Simulation summary

1. HfS2(0001)/hexagonal ZnS(10-10) [4H polytype] junction: r2SCAN+rVV10 with HSE06 band edges VBM of HfS2 relative to ZnS -0.72 eV, CBM of HfS2 relative to ZnS -2.31 eV
2. F-43m CdTe(110) on P4/nmm CaHCl(001): r2SCAN+rVV10 with HSE06 band edges VBM of CdTe relative to CaHCl 1.67 eV, CBM of CdTe relative to CaHCl -1.96 eV
3. CuBr(100)/AlGaAs2(001) [zincblende (100)] junction, lattice match 4: r2SCAN+rVV10 (remark: not checked against measurements) VBM of CuBr relative to AlGaAs2 0.73 eV, CBM of CuBr relative to AlGaAs2 0.22 eV
4. As2Te3(001)/AgInTe2(110) junction: r2SCAN+rVV10 with HSE06 band edges VBM of As2Te3 relative to AgInTe2 0.24 eV, CBM of As2Te3 relative to AgInTe2 0.10 eV
5. Cmc21 SrBi2Ta2O9(100) on I4/mcm AgAuF4(100): r2SCAN+rVV10 with HSE06 band edges VBM of SrBi2Ta2O9 relative to AgAuF4 -0.41 eV, CBM of SrBi2Ta2O9 relative to AgAuF4 1.03 eV
6. As2Te3(201)/Cu2HgSiTe4(001) junction: r2SCAN+rVV10 with HSE06 band edges VBM of As2Te3 relative to Cu2HgSiTe4 -0.45 eV, CBM of As2Te3 relative to Cu2HgSiTe4 -0.48 eV
7. InSb(110)/BeSe(110) junction: r2SCAN+rVV10 with HSE06 band edges VBM of InSb relative to BeSe 1.78 eV, CBM of InSb relative to BeSe -1.47 eV
8. AgGaTe2(110)/CdSnAs2(110) junction: HSE06 (remark: not checked against measurements) VBM of AgGaTe2 relative to CdSnAs2 0.01 eV, CBM of AgGaTe2 relative to CdSnAs2 0.89 eV
9. GaSb(100)/AlSb(100) junction, lattice match 2: r2SCAN+rVV10 with HSE06 band edges VBM of GaSb relative to AlSb 0.52 eV [lab value: the interface of GaSb with AlSb: valence band offset = 0.4 eV (in size, superlattice, photoemission)]
10. MgSiAs2(001)/ZnSe(100) junction, lattice match 2: r2SCAN+rVV10 with dielectric-dependent hybrid r2SCAN band edges (remark: not checked against measurements) VBM of MgSiAs2 relative to ZnSe 0.51 eV, CBM of MgSiAs2 relative to ZnSe -0.26 eV
11. CuCl(110)/ZnSiAs2(110) junction: r2SCAN+rVV10 with dielectric-dependent hybrid r2SCAN band edges (remark: this method missed its lab check) VBM of CuCl relative to ZnSiAs2 -0.99 eV, CBM of CuCl relative to ZnSiAs2 0.28 eV
12. hexagonal ZnS(10-10) [4H polytype]/KrF2(101) junction: r2SCAN+rVV10 with HSE06 band edges VBM of ZnS relative to KrF2 2.54 eV, CBM of ZnS relative to KrF2 1.33 eV
13. ZnSe(110)/CdSnP2(110) junction: r2SCAN+rVV10 (remark: not checked against measurements) VBM of ZnSe relative to CdSnP2 -0.40 eV, CBM of ZnSe relative to CdSnP2 0.54 eV
14. ZnSe(110)/LaOS(111) junction: r2SCAN+rVV10 with HSE06 band edges VBM of ZnSe relative to LaOS -1.74 eV, CBM of ZnSe relative to LaOS -1.91 eV
15. Sr2TiO4(001)/WSe2(0001) junction: r2SCAN+rVV10 with HSE06 band edges VBM of Sr2TiO4 relative to WSe2 -0.26 eV, CBM of Sr2TiO4 relative to WSe2 1.86 eV
16. trigonal La2O3(0001)/Bi2Se3O10(110) junction: r2SCAN+rVV10 with HSE06 band edges VBM of La2O3 relative to Bi2Se3O10 1.25 eV